Crystal & Space group & System & Method & Remark & Result \\
\hline
zincblende boron phosphide & - & sodium interstitial (Na_i), q = +1, without phonon-carrier scattering & PBEsol (partly with r2SCAN force constants) + T-matrix and Boltzmann transport & the same calculation in r2SCAN missed its lab check on dopants that give free carriers & threshold defect concentration (lowering the lattice thermal conductivity at 300 K by 10%) 6.5e+18 cm⁻³; threshold defect concentration (lowering the lattice thermal conductivity at 300 K by 50%) 9.5e+19 cm⁻³ \\
diamond cubic silicon & - & lead on a lattice site (PbSi), charge-neutral & r2SCAN + T-matrix and Boltzmann transport & this method missed its lab check & threshold defect concentration (lowering the lattice thermal conductivity at 300 K by 10%) 1.4e+18 cm⁻³; threshold defect concentration (lowering the lattice thermal conductivity at 300 K by 50%) 4.4e+19 cm⁻³ \\
magnesium oxide & Fm-3m, cubic & calcium incorporated on the magnesium sublattice (CaMg), charge-neutral & HSE06 (partly with r2SCAN force constants) + T-matrix and Boltzmann transport & the same calculation in r2SCAN missed its lab check & threshold defect concentration (lowering the lattice thermal conductivity at 300 K by 10%) 8.3e+19 cm⁻³ \\
zincblende silicon carbide & - & nickel incorporated on the silicon sublattice (NiSi), -1 charge state with 3 unpaired e⁻, excluding scattering by free carriers & HSE06 (partly with r2SCAN force constants) + T-matrix and Boltzmann transport & the same calculation in r2SCAN missed its lab check on dopants that give free carriers; the defect's scattering is probably a little low; leaves out scattering by the defect's spin or reorientation; may not be converged in the phonon mesh; from a small supercell, whose images affect the defect strongly & threshold defect concentration (lowering the lattice thermal conductivity at 300 K by 10%) 4.3e+18 cm⁻³; threshold defect concentration (lowering the lattice thermal conductivity at 300 K by 50%) 9.5e+19 cm⁻³ \\
3C-gallium phosphide & - & cobalt incorporated on the gallium sublattice (CoGa), -1 charge state with 3 unpaired e⁻, excluding scattering by free carriers & PBEsol (partly with r2SCAN force constants) + T-matrix and Boltzmann transport & the same calculation in r2SCAN missed its lab check on dopants that give free carriers; the defect's scattering is probably a little low; leaves out scattering by the defect's spin or reorientation; the change in the bonds probably reaches beyond the atoms calculated & threshold defect concentration (lowering the lattice thermal conductivity at 300 K by 10%) 3.9e+19 cm⁻³; threshold defect concentration (lowering the lattice thermal conductivity at 300 K by 50%) 6.3e+20 cm⁻³ \\
indium gallium zinc oxide & R3m, rhombohedral & tantalum incorporated on the zinc sublattice (TaZn), orientationally averaged, ordered configuration, +3 charge state, without scattering by free carriers & HSE06 (partly with r2SCAN force constants) + T-matrix and Boltzmann transport & the same calculation in r2SCAN missed its lab check on dopants that give free carriers; the defect's scattering is probably a little low; the real, disordered material conducts heat much less well & threshold defect concentration (lowering the lattice thermal conductivity at 300 K by 10%) 1.3e+19 cm⁻³; threshold defect concentration (lowering the lattice thermal conductivity at 300 K by 50%) 2.8e+20 cm⁻³ \\
cubic gallium arsenide & - & rhenium incorporated on the gallium sublattice (ReGa), charge-neutral & PBEsol (partly with r2SCAN force constants) + T-matrix and Boltzmann transport & the same calculation in r2SCAN missed its lab check; from a small supercell, whose images affect the defect strongly & threshold defect concentration (lowering the lattice thermal conductivity at 300 K by 10%) 1.6e+19 cm⁻³; threshold defect concentration (lowering the lattice thermal conductivity at 300 K by 50%) 2.6e+20 cm⁻³ \\
c-boron nitride & - & phosphorus interstitial (P_i), q = +1, without phonon-carrier scattering & HSE06 (partly with r2SCAN force constants) + T-matrix and Boltzmann transport & the same calculation in r2SCAN missed its lab check on dopants that give free carriers; the defect's scattering is probably a little low & threshold defect concentration (lowering the lattice thermal conductivity at 300 K by 10%) 2.3e+18 cm⁻³; threshold defect concentration (lowering the lattice thermal conductivity at 300 K by 50%) 3e+19 cm⁻³ \\
rutile SnO2 & P42/mnm & In on Sn's site, charge -1, no free-carrier scattering, averaged over directions & HSE06 (partly with r2SCAN force constants) + T-matrix and Boltzmann transport & the same calculation in r2SCAN missed its lab check on dopants that give free carriers; the defect's scattering is probably a little low & threshold defect concentration (lowering the lattice thermal conductivity at 300 K by 10%) 1.8e+20 cm⁻³ \\
zincblende indium arsenide & F-43m, cubic & aluminum incorporated on the indium sublattice (AlIn), charge-neutral & PBEsol (partly with r2SCAN force constants) + T-matrix and Boltzmann transport & the same calculation in r2SCAN missed its lab check; the host's gap nearly or wholly closes in this functional & threshold defect concentration (lowering the lattice thermal conductivity at 300 K by 10%) 3.1e+19 cm⁻³; threshold defect concentration (lowering the lattice thermal conductivity at 300 K by 50%) 5.2e+20 cm⁻³ \\
bixbyite indium oxide & - & magnesium interstitial (Mg_i), q = +2, without phonon-carrier scattering & HSE06 (partly with r2SCAN force constants) + T-matrix and Boltzmann transport & the same calculation in r2SCAN missed its lab check on dopants that give free carriers; the defect's scattering is probably a little low & threshold defect concentration (lowering the lattice thermal conductivity at 300 K by 10%) 6.2e+19 cm⁻³ \\
C & Fd-3m & B on C's site, neutral, 1 unpaired electron & PBEsol (partly with r2SCAN force constants) + T-matrix and Boltzmann transport & the same calculation in r2SCAN missed its lab check; leaves out scattering by the defect's spin or reorientation; the change in the bonds probably reaches beyond the atoms calculated; rough, as its electronic state depends on the k-points; the force constants are rough; sensitive to a small gap between the defect's levels & threshold defect concentration (lowering the lattice thermal conductivity at 300 K by 10%) 8.2e+18 cm⁻³; threshold defect concentration (lowering the lattice thermal conductivity at 300 K by 50%) 1.3e+20 cm⁻³ \\
wurtzite AlN & P63mc & Ba on Al's site, charge -1, no free-carrier scattering, averaged over directions & r2SCAN + T-matrix and Boltzmann transport & this method missed its lab check on dopants that give free carriers; the defect's scattering is probably a little low & threshold defect concentration (lowering the lattice thermal conductivity at 300 K by 10%) 1.5e+18 cm⁻³; threshold defect concentration (lowering the lattice thermal conductivity at 300 K by 50%) 3.1e+19 cm⁻³ \\
zincblende indium phosphide & F-43m, cubic & cobalt incorporated on the indium sublattice (CoIn), -1 charge state with 3 unpaired e⁻, excluding scattering by free carriers & PBEsol (partly with r2SCAN force constants) + T-matrix and Boltzmann transport & the same calculation in r2SCAN missed its lab check on dopants that give free carriers; the defect's scattering is probably a little low; leaves out scattering by the defect's spin or reorientation & threshold defect concentration (lowering the lattice thermal conductivity at 300 K by 10%) 9.5e+18 cm⁻³; threshold defect concentration (lowering the lattice thermal conductivity at 300 K by 50%) 1.4e+20 cm⁻³ \\
cubic boron arsenide & - & fluorine incorporated on the arsenic sublattice (FAs), charge state -1, 1 unpaired electron, off-center F, free-carrier scattering neglected & HSE06 (partly with r2SCAN force constants) + T-matrix and Boltzmann transport & the same calculation in r2SCAN missed its lab check on dopants that give free carriers; leaves out scattering by the defect's spin or reorientation & threshold defect concentration (lowering the lattice thermal conductivity at 300 K by 10%) 2.8e+17 cm⁻³; threshold defect concentration (lowering the lattice thermal conductivity at 300 K by 50%) 2.9e+18 cm⁻³ \\
beta-gallium oxide & - & copper incorporated on the gallium sublattice (CuGa), octahedral Ga site, neutral, 2 unpaired electrons, averaged over directions & PBEsol (partly with r2SCAN force constants) + T-matrix and Boltzmann transport & the same calculation in r2SCAN missed its lab check; leaves out scattering by the defect's spin or reorientation & threshold defect concentration (lowering the lattice thermal conductivity at 300 K by 10%) 4.4e+20 cm⁻³ \\
sapphire (alumina) & - & gold incorporated on the aluminum sublattice (AuAl), off-site Au, q = -2, direction-averaged, carrier scattering not included & PBEsol (partly with r2SCAN force constants) + T-matrix and Boltzmann transport & the same calculation in r2SCAN missed its lab check on dopants that give free carriers; the defect's scattering is probably a little low & threshold defect concentration (lowering the lattice thermal conductivity at 300 K by 10%) 1.2e+19 cm⁻³; threshold defect concentration (lowering the lattice thermal conductivity at 300 K by 50%) 1.9e+20 cm⁻³ \\
tetragonal germanium dioxide & - & phosphorus incorporated on the germanium sublattice (PGe), charge state +1, free-carrier scattering neglected, directionally averaged & r2SCAN + T-matrix and Boltzmann transport & this method missed its lab check on dopants that give free carriers; the defect's scattering is probably a little low & threshold defect concentration (lowering the lattice thermal conductivity at 300 K by 10%) 7.9e+19 cm⁻³ \\
zincblende GeSi & F-43m, cubic & nickel incorporated on the germanium sublattice (NiGe), ordered approximant, zero net defect charge & PBEsol (partly with r2SCAN force constants) + T-matrix and Boltzmann transport & the same calculation in r2SCAN missed its lab check; rough, as its electronic state depends on the k-points; the real, disordered material conducts heat much less well; the force constants are rough & threshold defect concentration (lowering the lattice thermal conductivity at 300 K by 10%) 5.5e+17 cm⁻³; threshold defect concentration (lowering the lattice thermal conductivity at 300 K by 50%) 1.6e+19 cm⁻³ \\